Within r2SCAN, selenium-site germanium (site 3 of 3) in wurtzite-stannite Cu2ZnSiSe4 (1 in 16) is found to have an a-axis lattice constant of 7.824 Å, a unit cell dimension b of 6.734 Å, a unit cell dimension c of 6.445 Å, a ⟨d⟩ from the doped site to its 4 NNs of 2.395 Å and a lattice volume change on a per-atom basis of 0.392 %.